Computed values

RPBE gives a (114) slab of Pt4Zn3Al (space group I4/mmm) a ΔE_O (RPBE) of 0.35 eV.

RPBE gives a (10-10) slab of LiBaP (space group P6_3/mmc) a ΔE_O (RPBE) of -0.37 eV.

RPBE predicts that the (010) surface of FeCo6 (space group C2/m) has a ΔE_O (RPBE) of -0.19 eV, a ΔE_C (RPBE) of 1.47 eV and a DFT-RPBE ΔΔE_ads(C − O) of 1.654 eV.

RPBE gives the (111) surface of PtGaSn (space group F-43m) a ΔE_O (RPBE) of 1.23 eV.

RPBE gives a (111) slab of fcc iron a ΔE_O (RPBE) of -0.90 eV.

RPBE gives a (101) slab of orthorhombic MnCoGe a ΔE_O (RPBE) of -0.266 eV.

RPBE gives a (100) slab of BiPtSe (space group P2_13) (slab: large) a ΔE_O (RPBE) of 1.977 eV, an OOH adsorption energy using the revised PBE functional of Hammer, Hansen and Nørskov of 3.96 eV and a RPBE-calculated ΔE_ads(O) − ΔE_ads(OOH) of -1.98 eV.

RPBE gives the (221) surface of Nb3Al2C (space group P4132) (slab: large) a ΔE_O (RPBE) of -2.362 eV.

RPBE gives a (0001) slab of WIrB4 (space group P-6m2) (slab: large) a ΔE_O (RPBE) of -2.15 eV.

RPBE predicts that a (2-1-13) slab of Fe8Al (space group R-3) (slab: large) has a ΔE_O (RPBE) of -0.727 eV.

RPBE gives a (010) slab of Pd13Te2 (space group P-1) a ΔE_O (RPBE) of 1.538 eV, an OOH adsorption energy using the revised PBE functional of Hammer, Hansen and Nørskov of 3.87 eV and a RPBE-calculated ΔE_ads(O) − ΔE_ads(OOH) of -2.33 eV.

RPBE gives a (100) slab of Y2RhZn (space group P2_1/m) a ΔE_O (RPBE) of -1.934 eV.

RPBE predicts that a (001) slab of Y2Ge5 (space group Pmmn) (slab: large) has a ΔE_O (RPBE) of -1.54 eV.

RPBE predicts that the (0001) surface of SrNi3Ge2 (space group P63/mmc) has a ΔE_O (RPBE) of -1.168 eV.

RPBE gives a (100) slab of rock-salt zirconium carbide (space group Fm-3m) (slab: large) a ΔE_O (RPBE) of -0.06 eV, an OH adsorption energy using the revised PBE functional of Hammer, Hansen and Nørskov of 0.15 eV and a RPBE-calculated ΔE_ads(O) − ΔE_ads(OH) of -0.21 eV.

RPBE gives RbZn11 (space group I4_1/amd) (remark: relaxed again to a volume 11% larger than its try's) a ΔE_O (RPBE) of -0.03 eV, a CO adsorption energy using the revised PBE functional of Hammer, Hansen and Nørskov of -0.31 eV and a RPBE-calculated ΔE_ads(O) − ΔE_ads(CO) of 0.28 eV.